DFT results

## C4H20B4Cl2N2O6 in P-1
HSE06+D3 results
calculated minimum direct energy gap: 5.457 eV

## TeSe3O in P1, +3% strain applied along the [010] axis
B3PW91 results
calculated minimum direct energy gap: 2.352 eV

## calcium fluoride in Fm-3m, ε_biax = -3% in the (110) plane
AM05 results
calculated minimum direct energy gap: 7.630 eV
observed: unstrained CaF2 (fluorite, Fm-3m): smallest direct gap 11.7 eV (single crystal, Γ15-Γ1 interband transition, above exciton peak, reflection spectra)

## C2N2S3 in Pnma, pressure: 2 GPa
HSE06+D3 results
calculated minimum direct energy gap: 3.811 eV